DFT results

amorphous phase of In-Ga-Zn-O with 1:3:2 cation stoichiometry, O atom (bonded to 1 In, 1 Ga and 2 Zn; to 1 In, 1 Ga and 1 Zn without the defect; 2.87 Å from the defect) at an O vacancy holding two H (charge 0; as two H on metals; the missing O was bonded to 2 In, 1 Ga and 1 Zn; nearest metals In at 1.6 Å, Ga at 1.8 Å, Zn at 2.7 Å, In at 3.3 Å and Ga at 3.8 Å) | r2SCAN (remark: such values missed their lab check; a learned potential made the glass; the structure isn't a minimum in HSE06; includes a lasting rearrangement of the glass) | ¹⁷O quadrupolar coupling constant C_Q: 3.65 MHz | quadrupole asymmetry parameter η: 0.84
a free-standing (001) film of 4 cation layers cut from polar orthorhombic (Pca21) HfO2, polar axis c, in-plane lattice relaxed, with areas as cut, bare, faces named by its polarization as cut | r2SCAN+rVV10 (remark: not checked against measurements; the film left that phase as it relaxed, and what it became depends on the search) | mean M–(μ_2-O) bond distance on the face with positive bound charge: 1.97 Å | average net atomic charge (Bader) of oxygen with 2 cation neighbors at the polarization's positive face: -1.23 e | mean M–(μ_4-O) bond distance on the face with positive bound charge: 2.22 Å | average net atomic charge (Bader) of oxygen with 4 cation neighbors at the polarization's positive face: -1.35 e
wz-AlN:B,Gd with 16.7% B and 16.7% Gd as percentages of all cation sites, no applied stress, one SQS realization with cell contents Al32B8Gd8N48, uniformly poled (one domain) | r2SCAN+rVV10 (remark: not checked against measurements) | stress-form piezoelectric constant (e33): 1.61 C m⁻² | stress-form piezoelectric constant (e31): -0.45 C m⁻² | stress-form piezoelectric constant (e15): -0.40 C m⁻² | effective piezoelectric stress coefficient e31,f of a clamped film: -1.09 C m⁻²
gaseous Sn(SiH3)2, name: bis(silyl)tin | ωB97M-V without VV10//ωB97X-D3(BJ) (remark: not checked against measurements) | orientationally averaged static electronic polarizability: 16.9 Å³
bare W(110), reaction HfCp(NMe2)3 → Hf(C5H5)(NMe2)2* + NMe2* (HfCp(NMe2)3 = (cyclopentadienyl)tris(dimethylamido)hafnium) at a full inhibitor layer of isopropanol (bound by iPrOH → C3H7O* + ½ H2; 4.0 per nm²), 1.48 nm² cell | r2SCAN+rVV10 (remark: not checked against measurements; a product has no bond to the surface, and might desorb) | reaction energy to the adsorbed products, relative to the separated reactants: 1.06 eV
wurtzite Al0.75Sc0.25N carrying Ti on the cation sublattice at 8.33% site occupancy and C on the anion sublattice at 8.33% site occupancy, 0 GPa, Al32Sc12Ti4C4N44 quasirandom supercell, single configuration | r2SCAN (remark: not checked against measurements) | lattice parameter a: 3.264 Å | unit-cell dimension along the c axis: 4.977 Å
the Σ21 (541)[-111] symmetric tilt grain boundary in bcc Fe | RPBE (remark: not checked against measurements) | W_sep (work of separation): 3.25 J/m²
P6_3mc ZnS, at the equilibrium lattice parameters | r2SCAN | lattice parameter a: 3.807 Å | unit-cell dimension along the c axis: 6.248 Å